Calculated properties

- the reaction CFO* → CO* + F* on Ru(0001): RPBE//rev-vdW-DF2 (remark: not checked against measurements) energy of reaction with all species adsorbed separately -1.11 eV
- the reaction Al(CH3)2* + MoCl4* → Al(CH3)2Cl* + MoCl3* on Mo(111): r²SCAN+rVV10//rev-vdW-DF2 (remark: this method puts whole depositions too far uphill) energy of reaction with all species adsorbed separately -2.16 eV
- non-crystalline SiO$_2$ with 4.1 surface OH groups per square nanometer, reaction O-H* + SiH2I2 → O-SiH2I* + HI, 1.45 nm² cell: ωB97M-V//r²SCAN+rVV10 (remark: not checked against measurements; one patch of a glass that a learned potential made; the slab has a lower form) final-state energy with products adsorbed, relative to reactants at infinite separation -0.66 eV, reaction energy from the separated reactants to the separated products -0.48 eV, energy of desorption of the volatile product 0.18 eV